When NiCuAl (space group Imma) (pressure: 4.5 GPa) is calculated with optB88-vdW, the computed band gap is 0.00 eV.

We ran rev-vdW-DF2 on CdClI (space group P2$_1$/m) (+2.4% uniaxial strain parallel to [001]) and found that its volume is 31.9 Å³/atom.

We ran TASK on W$_3$MoO$_{12}$ (space group I4mm) (-2.4% uniaxial strain parallel to [100]) and found that its onset of strong absorption (10 per μm) is 2.479 eV, its reflectance at 589 nm is 21.43 %, its refractive index at 589 nm is 2.720, its refractive index at 193 nm is 1.328 and its extinction coefficient at 193 nm is 1.299.

We ran LDA on Hf$_5$Te$_4$ (space group I4/m) (applied [001]–[100] shear of +4.5%) and found that its density of states within about 0.2 eV of the Fermi level is 0.559 states/eV per atom.